We ran r2SCAN+U on In3NiO6 [No. 148] (remark: the magnetic order is undecided) and found that its magnetization M is 0.10 Bohr magnetons per atom.
We ran r2SCAN+U on HfNiO3 [No. 148] and found that its density is 8.37 g/cm³.
When AlInNi2O5 [No. 12] is calculated with r2SCAN+U (remark: the magnetic order is undecided), the maximum on-site magnetic moment is 1.70 μ_B, the saturation magnetisation μ_0M_s is 0.12 T and the energy of the lowest non-ferromagnetic order relative to the ferromagnetic state is -48 meV per magnetic atom.
When SrGa2Si2O8 [P21/c] is calculated with DFT (r2SCAN), the formation energy per atom is -2.78 eV per atom.